Computed values

Formula & System & Theory & Remark & Maximum zone-center phonon frequency (no LO-TO splitting) [cm⁻¹] \\
\hline
AlB2-type HfB2 & P = 5 GPa & PET-OMAD-S (machine-learned potential) & without LO-TO splitting & 786 \\